First-principles data

Formula, Symmetry, Theory, Result
strontium actinium protactinium nitride Sr2Ac3PaN6, No. 12, r2SCAN, effective hole mass mh parallel to [101] 0.80 m0; effective mass of holes in the b direction 1.1 m0; effective hole mass mh parallel to [10−1] 2.2 m0
HfCuCsSe2S, No. 63, r²SCAN+rVV10, "hole effective mass along a 0.26 m0; m*h,∥c 0.85 m0; effective mass of holes in the b direction 12 m0"